Simulation summary

We ran HSEsol on a (001)-oriented film of magnesium zirconium nitride (MgZrN<sub>2</sub>) (~11 Å slab cut parallel to the {11-20} planes of the hexagonal parent structure) and found that its electron affinity is 1.69 eV.
We ran HSE06 on the (100) facet of lithium strontium tin selenide (Li<sub>2</sub>SrSnSe<sub>4</sub>) (I-42m, no. 121) (d<sub>slab</sub> = 3.5 Å) and found that its electron affinity is 3.67 eV.
We ran HSE06 on the (101) facet of PrZnSbO (P4/nmm, no. 129) (d<sub>slab</sub> = 3.7 Å) (remark: doubtful) and found that its electron affinity is 2.28 eV.
We ran HISS on a (11-20)-oriented film of francium chromium selenide (FrCrSe<sub>2</sub>) (slab thickness of about 8 Å, surface indexed in the ordered cell) and found that its electron affinity is 2.56 eV.
When the (100) facet of dilithium tungstate(IV) (d<sub>slab</sub> = 9.8 Å) is calculated with LDA, the electron affinity is 2.41 eV.
We ran r2SCAN+rVV10 on the (11-20) facet of cesium actinium sulfide (CsAcS<sub>2</sub>) (R3m, no. 160) (d<sub>slab</sub> = 6.6 Å) and found that its electron affinity is 1.59 eV.
When the (11-20) facet of potassium scandium sulfide (KScS<sub>2</sub>) (R-3m, no. 166) (d<sub>slab</sub> = 5.7 Å) is calculated with PBEsol, the electron affinity is 2.92 eV.
When the (11-20) facet of Na<sub>2</sub>TiTeO<sub>6</sub> (R-3, no. 148) (d<sub>slab</sub> = 10.8 Å) is calculated with r2SCAN+D3(BJ)-ATM, the electron affinity is 4.57 eV.
We ran r2SCAN on the (001) facet of potassium zirconium fluoride (KZrF<sub>5</sub>) (Immm, no. 71) (d<sub>slab</sub> = 4.6 Å) and found that its electron affinity is 3.10 eV.
We ran rev-vdW-DF2 on a two-dimensional (2D) nanosheet of zirconium tin sulfide (ZrSn<sub>4</sub>S<sub>10</sub>) (C2/m, no. 12) (2 ML) and found that its electron affinity is 5.91 eV.
We ran PBEsol on the (100) surface of Ca3Ag2F8 (P2/m) (6.7 Å film) and found that its electron affinity is 3.73 eV.
We ran SG4 on the (001) facet of tantalum(IV) oxide (P2<sub>1</sub>/c, no. 14) (d<sub>slab</sub> = 10.1 Å) and found that its electron affinity is 3.73 eV.
We ran MGGAC on a two-dimensional (2D) nanosheet of Al<sub>2</sub>S<sub>2</sub>Se (C2/m, no. 12) (4 ML) and found that its electron affinity is 3.47 eV.
We ran HSE06 on the (100) facet of potassium sodium scandium fluoride (K<sub>2</sub>NaScF<sub>6</sub>) (I4/m, no. 87) (d<sub>slab</sub> = 11.9 Å) and found that its electron affinity is 1.35 eV.
We ran PBEsol on the (10-10) facet of Cd<sub>3</sub>S<sub>2</sub>Te (P6<sub>3</sub>mc, no. 186) (d<sub>slab</sub> = 7.4 Å) and found that its electron affinity is 4.26 eV.
When the (100) surface of Li2AgAsS4 (I-42m) (11.1 Å film) is calculated with sX-LDA, the electron affinity is 4.55 eV.
When the (010) facet of cesium silver vanadium sulfide (Cs<sub>2</sub>AgVS<sub>4</sub>) (Fddd, no. 70) (d<sub>slab</sub> = 10.5 Å) is calculated with HSE06, the electron affinity is 3.30 eV.
We ran PBEsol+D3(BJ) on the (111) facet of cubic dicalcium stannide (Fm-3m, no. 225) (d<sub>slab</sub> = 8.6 Å) and found that its electron affinity is 0.98 eV.
When the (110) facet of ordered Ga<sub>0.5</sub>Al<sub>0.5</sub>Sb (I-42d, no. 122) (d<sub>slab</sub> = 17.4 Å) is calculated with PBEsol, the electron affinity is 4.13 eV.
When the (100) facet of Ba<sub>2</sub>HgSbBi (Cmc2<sub>1</sub>, no. 36) (d<sub>slab</sub> = 9.8 Å) is calculated with HISS, the electron affinity is 2.68 eV.
We ran SCAN+rVV10 on the (11-20) surface of Cd2Hg3S2Te3 (R3m) (6.6 Å film) and found that its electron affinity is 4.29 eV.
When a (010) film of TlF (about 9 Å thick, with K for the outermost Tl) is calculated with rVV10, the electron affinity is 1.58 eV.
We ran rVV10 on the (110) facet of elemental silicon (C2/m, no. 12) (H-terminated 10.8 Å slab) and found that its electron affinity is 3.53 eV.
When the (010) facet of Mg<sub>2</sub>CdS<sub>2</sub>Se (Cmc2<sub>1</sub>, no. 36) (d<sub>slab</sub> = 3.6 Å) is calculated with HISS, the electron affinity is 2.73 eV.